Computed values

At the RPBE on rescaled rev-vdW-DF2 geometries level, TiSi2(131) (C54 structure) with mixed Si/Ti termination and subsurface interstitial N (axes a < b < c, 1.4 N atoms/nm², most stable site 2.15–4.3 Å below the surface) (remark: the same calculation in rev-vdW-DF2 missed its lab check on pure metals) shows an absorption energy of N relative to NH3(g) − 3/2 H2(g) (negative = exothermic) of 1.71 eV and an energy referenced to nitrogen adsorbed on the surface of 2.09 eV.
According to r2SCAN+rVV10 on rescaled rev-vdW-DF2 geometries, an interstitial H atom beneath the Mo(110) surface (1.8 × 10¹⁴ H atoms/cm², most stable position in the 2.15–4.3 Å depth range) has a dissociative absorption energy of gaseous H2 per H atom (negative for exothermic uptake) of 0.58 eV.
At the r2SCAN+rVV10 on rescaled rev-vdW-DF2 geometries level, subsurface Cl_i beneath Co/Si-terminated CoSi2(110) (areal chlorine concentration 1.2 nm⁻², lowest-energy configuration with the atom in the first 2.15 Å below the surface) (remark: the same calculation in rev-vdW-DF2 missed its lab check on pure metals; metastable, as a structure with a displaced host atom lies over 1 eV lower) shows an absorption energy of chlorine with respect to gaseous HCl minus half a molecule of H2 (negative values are exothermic) of 5.93 eV and an energy referenced to chlorine adsorbed on the surface of 7.09 eV.
According to rev-vdW-DF2, subsurface interstitial N under the Al/Ru-terminated RuAl(110) surface (1.3 N atoms/nm², most stable site 2.15 to 4.3 Å deep) (remark: this method missed its lab check on pure metals) has an absorption energy of N relative to NH3(g) − 3/2 H2(g) (negative = exothermic) of 1.16 eV and an energy referenced to nitrogen adsorbed on the surface of 1.26 eV.
According to r2SCAN+rVV10 on rescaled rev-vdW-DF2 geometries, interstitial S in the subsurface of Si-terminated tetragonal WSi2(112) (1.2 × 10¹⁴ S atoms/cm², most stable position in the 2.15–4.3 Å depth range) (remark: the same calculation in rev-vdW-DF2 missed its lab check on pure metals; metastable, as a structure with a displaced host atom lies over 1 eV lower) has a sulfur absorption energy from H2S gas with release of H2 gas (positive = endothermic) of 6.09 eV and an energy referenced to sulfur adsorbed on the surface of 7.43 eV.
According to RPBE on rescaled rev-vdW-DF2 geometries, an interstitial F atom beneath the Ru(10-10) surface (1.4 × 10¹⁴ F atoms/cm², most stable position in the 2.15–4.3 Å depth range) (remark: the same calculation in rev-vdW-DF2 missed its lab check on pure metals) has an absorption energy of fluorine with respect to gaseous HF minus half a molecule of H2 (negative values are exothermic) of 6.19 eV and an energy referenced to fluorine adsorbed on the surface of 6.59 eV.
At the BEEF-vdW on rescaled rev-vdW-DF2 geometries level, subsurface P interstitial at the Sc-terminated ScSi(010) surface (lattice axes ordered c < a < b, 1.7 P/nm², most favourable site in the 2.15–4.3 Å subsurface region) (remark: the same calculation in rev-vdW-DF2 missed its lab check on pure metals) shows an absorption energy of P relative to PH3(g) − 3/2 H2(g) (negative = exothermic) of 1.18 eV and an energy referenced to phosphorus adsorbed on the surface of 3.06 eV.
At the BEEF-vdW on rescaled rev-vdW-DF2 geometries level, subsurface O interstitial at the Si-terminated PtSi(011) surface (lattice setting b < a < c, 1.3 × 10¹⁴ O atoms/cm², most stable site at depth ≤ 2.37 Å) (remark: the same calculation in rev-vdW-DF2 missed its lab check on pure metals; metastable, as a structure with a displaced host atom lies lower) shows an oxygen absorption energy from H2O gas with release of H2 gas (positive = endothermic) of 1.18 eV.
At the rev-vdW-DF2 level, subsurface interstitial N in stepped Rh(211) (1.4 × 10¹⁴ N atoms/cm², most stable position in the 2.15–4.3 Å depth range) (remark: this method missed its lab check on pure metals) shows an absorption energy of N relative to NH3(g) − 3/2 H2(g) (negative = exothermic) of 2.43 eV and an energy referenced to nitrogen adsorbed on the surface of 2.36 eV.
At the RPBE on rescaled rev-vdW-DF2 geometries level, an interstitial H atom beneath the W(110) surface (1.8 × 10¹⁴ H atoms/cm², most stable position in the 2.15–4.3 Å depth range) shows a dissociative absorption energy of gaseous H2 per H atom (negative for exothermic uptake) of 1.06 eV.
At the RPBE on rescaled rev-vdW-DF2 geometries level, interstitial F in the subsurface region of the Ni-terminated δ-Ni2Si (100) surface (lattice setting b < a < c, 1.9 × 10¹⁴ F atoms/cm², most stable site at depth 2.15–4.3 Å) (remark: the same calculation in rev-vdW-DF2 missed its lab check on pure metals; the clean slab may be magnetic; metastable, as a structure with a displaced host atom lies lower) shows an absorption energy of fluorine with respect to gaseous HF minus half a molecule of H2 (negative values are exothermic) of 3.69 eV.
According to BEEF-vdW on rescaled rev-vdW-DF2 geometries, subsurface interstitial H in stepped Ir(211) (1.4 × 10¹⁴ H atoms/cm², most stable position in the 2.15–4.3 Å depth range) has a dissociative absorption energy of gaseous H2 per H atom (negative for exothermic uptake) of 1.17 eV.